{"compound": "In5Ga3Te8", "space_group": "P3m1, No. 156", "method": "PBEsol", "remark": "doubtful: the gap is so narrow that the bands may be inverted", "orientationally averaged effective hole mass (harmonic average) [m_0]": 0.115}
{"compound": "MgMoN2", "space_group": "P63/mmc", "system": "+1% uniaxial strain along [11-20], other dimensions held", "method": "PBEsol", "orientationally averaged effective hole mass (harmonic average) [m_0]": 0.408, "energy relative to the unstrained structure [meV per atom]": 1.436, "applied uniaxial stress (σ > 0 for tension) [GPa]": 5.436}